{"compound": "NaSc6RuI12", "space_group": "R-3", "method": "r2SCAN+rVV10", "ρ [g cm⁻³]": 4.80, "energy relative to the most stable decomposition products [meV atom⁻¹]": 13, "cohesive energy (E_coh) [eV per atom]": 3.82}
{"compound": "Ta2FeOsAl2", "space_group": "C2/m", "method": "r2SCAN", "ρ [g cm⁻³]": 12.32, "energy relative to the most stable decomposition products [meV atom⁻¹]": 39, "cohesive energy (E_coh) [eV per atom]": 6.38, "density of states at the Fermi level [per eV per atom]": 0.60}
{"compound": "cubic InAs", "space_group": "F-43m", "method": "r2SCAN+rVV10", "ρ [g cm⁻³]": 5.60, "energy relative to the most stable decomposition products [meV atom⁻¹]": -273, "cohesive energy (E_coh) [eV per atom]": 3.21, "observed": "density = 5.672 g/cm³ (single crystal, 293 K), cohesive energy = 3.1 eV per atom (298 K)"}
{"compound": "Na2CuP", "space_group": "Pnma", "method": "r2SCAN", "ρ [g cm⁻³]": 2.65, "cohesive energy (E_coh) [eV per atom]": 2.77}
{"compound": "CsMgVO4", "space_group": "Pnma", "method": "r2SCAN", "ρ [g cm⁻³]": 3.39, "energy relative to the most stable decomposition products [meV atom⁻¹]": -10, "cohesive energy (E_coh) [eV per atom]": 5.33}
{"compound": "AlTaO4", "space_group": "P3121", "method": "r2SCAN", "ρ [g cm⁻³]": 4.06, "energy relative to the most stable decomposition products [meV atom⁻¹]": 143, "cohesive energy (E_coh) [eV per atom]": 6.88, "observed": "AlTaO4 (alumotantite, Pbcn): density = 7.47 g/cm³"}
{"compound": "GdHf16Ta(CN2)9N18", "space_group": "P3m1", "method": "r2SCANh", "ρ [g cm⁻³]": 8.14, "energy relative to the most stable decomposition products [meV atom⁻¹]": 18}
{"compound": "Na2LaSb4O12Br", "space_group": "R-3", "method": "r2SCAN+rVV10", "ρ [g cm⁻³]": 4.91, "cohesive energy (E_coh) [eV per atom]": 4.62}
{"compound": "Al5Sb3Te3", "space_group": "I212121", "method": "r2SCAN+rVV10", "ρ [g cm⁻³]": 4.38, "energy relative to the most stable decomposition products [meV atom⁻¹]": 5, "cohesive energy (E_coh) [eV per atom]": 3.51}
{"compound": "InOF", "space_group": "Pbcm", "method": "r2SCAN+rVV10", "ρ [g cm⁻³]": 6.69, "cohesive energy (E_coh) [eV per atom]": 4.45, "observed": "InOF (Fddd): density = 6.6 g/cm³"}
{"compound": "V2MnSi6", "space_group": "C222", "method": "r2SCAN", "ρ [g cm⁻³]": 4.96, "energy relative to the most stable decomposition products [meV atom⁻¹]": 22, "cohesive energy (E_coh) [eV per atom]": 4.88, "density of states at the Fermi level [per eV per atom]": 0.24}
{"compound": "Al5GeP4", "space_group": "I-4m2", "method": "PBEsol", "ρ [g cm⁻³]": 2.61, "energy relative to the most stable decomposition products [meV atom⁻¹]": 58, "density of states at the Fermi level [per eV per atom]": 0.08}
{"compound": "La2CuGaO6", "space_group": "P21/c", "method": "r2SCAN", "ρ [g cm⁻³]": 7.22, "energy relative to the most stable decomposition products [meV atom⁻¹]": 10, "cohesive energy (E_coh) [eV per atom]": 5.77}
{"compound": "CsCl-type PdIn", "method": "LDA", "ρ [g cm⁻³]": 11.06, "energy relative to the most stable decomposition products [meV atom⁻¹]": 14, "density of states at the Fermi level [per eV per atom]": 0.34}
{"compound": "Ba4Nb9O16", "space_group": "I4/mmm", "method": "r2SCAN", "ρ [g cm⁻³]": 6.77, "energy relative to the most stable decomposition products [meV atom⁻¹]": 27, "cohesive energy (E_coh) [eV per atom]": 6.61, "density of states at the Fermi level [per eV per atom]": 0.17}
{"compound": "NaCeZr2N4", "space_group": "R-3m", "method": "PBEsol", "ρ [g cm⁻³]": 6.21, "energy relative to the most stable decomposition products [meV atom⁻¹]": 50, "density of states at the Fermi level [per eV per atom]": 0.29}